First-principles data

We ran PBEsol on BiOF in R-3m, rhombohedral (-3.6% (0001) biaxial strain, out-of-plane dimension fixed) and found that its average distance from each atom to its closest neighbor is 2.337 angstrom, its shortest Bi–X distance (X in the first shell) is 2.279 angstrom and its longest Bi–X distance (X = first-shell neighbor) is 2.653 angstrom. We ran PBEsol on Pb3ZrTi2O9 in Pmm2, orthorhombic (-4.5% (010) biaxial strain, out-of-plane dimension fixed) and found that its average distance from each atom to its closest neighbor is 2.011 angstrom, its shortest Zr–X distance (X in the first shell) is 1.926 angstrom and its longest Zr–X distance (X = first-shell neighbor) is 2.153 angstrom. When SiGe in Imm2, orthorhombic (-2.25% (100) biaxial strain, out-of-plane dimension fixed) is calculated with PBEsol, the average distance from each atom to its closest neighbor is 2.339 angstrom, the shortest Ge–X distance (X in the first shell) is 2.363 angstrom and the longest Ge–X distance (X = first-shell neighbor) is 2.416 angstrom. We ran PBE on alpha-GaN (+1% axial strain along [11-20] at fixed cross-section) and found that its average distance from each atom to its closest neighbor is 1.973 angstrom, its shortest Ga–X distance (X in the first shell) is 1.973 angstrom and its longest Ga–X distance (X = first-shell neighbor) is 1.980 angstrom. When PtNiAl2 in P4/mmm, tetragonal ([010], [001] shear strain component = +3.38%) is calculated with PBEsol, the average distance from each atom to its closest neighbor is 2.508 angstrom, the shortest Ni–X distance (X in the first shell) is 2.476 angstrom and the longest Ni–X distance (X = first-shell neighbor) is 2.533 angstrom. We ran PBE on Ta2AsP in Imm2 (+1.5% shear strain between [010] and [100]) and found that its average distance from each atom to its closest neighbor is 2.551 angstrom, its shortest P–X distance (X in the first shell) is 2.530 angstrom and its longest P–X distance (X = first-shell neighbor) is 2.583 angstrom. When a sheet of TaMoSe4 (+2% uniaxial strain in its plane, at right angles to a shortest lattice vector, other dimensions held) is calculated with r2SCAN, the average distance from each atom to its closest neighbor is 2.565 angstrom, the vertical distance between the top and bottom atoms is 3.302 angstrom, the shortest Se–X distance (X in the first shell) is 2.556 angstrom and the longest Se–X distance (X = first-shell neighbor) is 2.609 angstrom. When Ga3V3N8 in Pm (+3% uniaxial strain along [001], other dimensions held) is calculated with PBEsol, the average distance from each atom to its closest neighbor is 1.828 angstrom, the shortest Ga–X distance (X in the first shell) is 1.897 angstrom and the longest Ga–X distance (X = first-shell neighbor) is 2.007 angstrom. When Li2NbSe2 in P-4m2, tetragonal (+2.4% (001) biaxial strain, out-of-plane dimension fixed) is calculated with r2SCAN, the average distance from each atom to its closest neighbor is 2.587 angstrom, the shortest Li–X distance (X in the first shell) is 2.624 angstrom and the longest Li–X distance (X = first-shell neighbor) is 2.624 angstrom. When TlVO3 in R3m (on the lattice of TlNiO3) is calculated with PBE, the average distance from each atom to its closest neighbor is 2.065 angstrom and the mean distance between the vanadium site and the 6 closest atoms is 1.910 angstrom. When Ti2Ru4PtAl3 in R3m, rhombohedral (+3% axial strain along [0001] at fixed cross-section) is calculated with r2SCAN, the average distance from each atom to its closest neighbor is 2.609 angstrom, the shortest Ru–X distance (X in the first shell) is 2.592 angstrom and the longest Ru–X distance (X = first-shell neighbor) is 3.077 angstrom. We ran r2SCAN on ScInBi2O6 in R3, rhombohedral ([0001], [11-20] shear strain component = +2.25%) and found that its average distance from each atom to its closest neighbor is 2.127 angstrom, its shortest O–X distance (X in the first shell) is 2.063 angstrom and its longest O–X distance (X = first-shell neighbor) is 2.583 angstrom. When TiRuP in P-62m (on the lattice of ScRuP) is calculated with PBEsol, the average distance from each atom to its closest neighbor is 2.512 angstrom and the mean distance between the titanium site and the 11 closest atoms is 2.800 angstrom. We ran PBEsol on YNi5 in P6/mmm (+3% biaxial strain in the (0001) plane, other dimensions held) and found that its average distance from each atom to its closest neighbor is 2.491 angstrom, its shortest Y–X distance (X in the first shell) is 2.860 angstrom and its longest Y–X distance (X = first-shell neighbor) is 3.151 angstrom. When In3GaAsSb3 in Pmm2, orthorhombic ([100], [010] shear strain component = +3.6%) is calculated with r2SCAN, the average distance from each atom to its closest neighbor is 2.722 angstrom, the shortest Sb–X distance (X in the first shell) is 2.684 angstrom and the longest Sb–X distance (X = first-shell neighbor) is 2.814 angstrom. We ran r2SCAN on In2Al3P4As in R3m (on the lattice of Ga2Al3P4As) and found that its average distance from each atom to its closest neighbor is 2.336 angstrom and its mean distance between the indium site and the 4 closest atoms is 2.455 angstrom.